Calculated properties

Formula  Space group  Method  Result  experimental value
3R-RhCuO2  -  GGA-PBEsol  mass density 7.15 g cm⁻³; formation energy with respect to competing phases 20 meV per atom  -
Mg3Se4  P-421m  r2SCAN+rVV10  mass density 3.75 g cm⁻³; formation energy with respect to competing phases 121 meV per atom; crystal binding energy relative to isolated atoms 3.47 eV/atom  -
ZnCd2As2  I41/acd, no. 142  r2SCAN+rVV10  mass density 6.19 g cm⁻³; formation energy with respect to competing phases 6 meV per atom; crystal binding energy relative to isolated atoms 2.25 eV/atom  -
Hf3MgCaC2O3  R3m, no. 160  r²SCAN  mass density 9.24 g cm⁻³; formation energy with respect to competing phases 98 meV per atom; crystal binding energy relative to isolated atoms 6.85 eV/atom; total density of states (TDOS) at E_F 0.12 per eV per atom  -
GaCaN  P4/nmm, no. 129  r²SCAN  mass density 4.32 g cm⁻³; formation energy with respect to competing phases -12 meV per atom; crystal binding energy relative to isolated atoms 4.10 eV/atom; total density of states (TDOS) at E_F 0.14 per eV per atom  GaCaN (phase not stated): density = 4.268 g/cm³ (tetragonal, X-ray density)
VZn2O4  Imma, no. 74  r2SCAN+U  mass density 5.52 g cm⁻³; formation energy with respect to competing phases 20 meV per atom  VZn2O4 (Fd-3m): density = 5200 kg/m³
WAlLiSiN4  R3m, no. 160  r²SCAN  mass density 6.31 g cm⁻³; formation energy with respect to competing phases 97 meV per atom; crystal binding energy relative to isolated atoms 5.74 eV/atom  -
ZrNbBeB3  P3m1  r²SCAN  mass density 6.12 g cm⁻³; formation energy with respect to competing phases 56 meV per atom; crystal binding energy relative to isolated atoms 6.58 eV/atom; total density of states (TDOS) at E_F 0.11 per eV per atom  -
CrLiO2  Fd-3m, no. 227  r2SCAN+U  mass density 4.34 g cm⁻³; formation energy with respect to competing phases -138 meV per atom  -
RhIr2V3O12  Imm2  r2SCAN+U  mass density 6.27 g cm⁻³; formation energy with respect to competing phases 46 meV per atom  -
cubic inverse Heusler GaIrMn2  -  OFR2  mass density 12.12 g cm⁻³; total density of states (TDOS) at E_F 0.39 per eV per atom  -
Nd3N2S  P-3m1, no. 164  r²SCAN  mass density 7.11 g cm⁻³; formation energy with respect to competing phases -6 meV per atom; total density of states (TDOS) at E_F 0.18 per eV per atom  -
Al4Ir3Os  R-3m, no. 166  r²SCAN  mass density 13.58 g cm⁻³; formation energy with respect to competing phases -12 meV per atom; crystal binding energy relative to isolated atoms 6.43 eV/atom; total density of states (TDOS) at E_F 0.13 per eV per atom  -
K6PdH2  P-3m1  r2SCAN+rVV10  mass density 1.35 g cm⁻³; crystal binding energy relative to isolated atoms 1.74 eV/atom; total density of states (TDOS) at E_F 0.366 per eV per atom  -
Sc4SbTeBr4  P2/m, no. 10  r²SCAN  mass density 4.48 g cm⁻³; formation energy with respect to competing phases 48 meV per atom; crystal binding energy relative to isolated atoms 4.15 eV/atom; total density of states (TDOS) at E_F 0.54 per eV per atom  -
ScNiC2  Amm2  GGA-PBEsol  mass density 5.13 g cm⁻³; total density of states (TDOS) at E_F 0.39 per eV per atom  -